Computed values

compound & space group & case & theory & ionization potential [eV] \\
\hline
Cd5S2Se3 & Imm2 & (100) surface, 4.2 Å film & r²SCAN & 6.08 \\